HSE06 run on In3Al3As2Sb4 in P3m1, on the lattice of In3Al3P2Sb4 finished: theoretical band gap = 0.2 eV